Measurements on HgGa2Se4 (I-4) find a = 5.7 Å. When defect chalcopyrite HgGa2Se4 [I-4, No. 82] is calculated with DFT (PBE), the cell parameter a is 5.876 Å and the unit-cell parameter c is 11.010 Å.
We ran HSE06+D3 on rhombohedral PrAlO3 (remark: of the electrons alone, at long wavelengths) and found that its real part of the refractive index is 2.03 and its birefringence magnitude is 0.0191.